First-principles data

[r2SCAN+rVV10] AgHf₂Se₄ [P2/c, no. 13]: D_calc = 7.70 g/cm^3, E_hull (compound itself excluded from the hull) = 34 meV per atom, cohesive energy (E_coh) = 5.20 eV/atom, electronic density of states at the Fermi level N(EF) = 0.14 per eV per atom